the Si(001) surface with 4 added Ge (configuration 698513) was studied in DFT (r2SCAN), where its ΔE vs. initial structure equals -0.93 eV.